According to PBEsol ΔSCF on r2SCAN+rVV10 geometries, a Br atom (bonded to Ti, and to Ru of the surface) of intact adsorbed TiBr4 on O-precovered Ru(0001) (0.25 ML, hcp sites, 2×2) (coverage 0.99 × 10¹⁴ cm⁻²) (remark: not checked against measurements; partly dissociated, with a bond stretched by over 18%; at best metastable, as a reacted form is lower; a bond of the surface opens) has a core-level Br 3d5/2 binding-energy shift (relative to Br bonded to Ti in gaseous TiBr4, after adding the adsorbate-free surface's work function) of -1.93 eV.